Simulation summary

Pt3Pd3GeSi2 (Amm2), (001) plane strained biaxially by -1.2% by DFT (PBEsol) → a 3.446 Å, unit-cell edge length b 11.18 Å, c 6.738 Å, ρ_calc 13.23 g cm⁻³, mean NN distance 2.457 Å, shortest Pd nearest-neighbour distance 2.380 Å
ordered Hf0.5Ti0.5NbCN (P3m1), +1% uniaxial strain parallel to [11-20] by r2SCAN meta-GGA → a 3.074 Å, c 10.68 Å, ρ_calc 8.761 g cm⁻³, mean NN distance 2.196 Å, shortest Hf nearest-neighbour distance 2.230 Å, longest Hf–neighbour distance in the first coordination sphere 2.283 Å
SnGeSiSe6 (P2) by DFT (PBEsol) → a 6.832 Å, unit-cell edge length b 7.593 Å, c 6.960 Å, ρ_calc 3.622 g cm⁻³, mean NN distance 2.352 Å, interaxial angle β in the conventional cell 118.3 degrees
ordered K1.5Li0.5O (Pn-3m), at p = 4 GPa by r2SCAN meta-GGA → a 5.953 Å, ρ_calc 2.459 g cm⁻³, mean NN distance 2.578 Å, shortest Li nearest-neighbour distance 2.578 Å, longest Li–neighbour distance in the first coordination sphere 2.578 Å, ΔV/V0 -8.466 %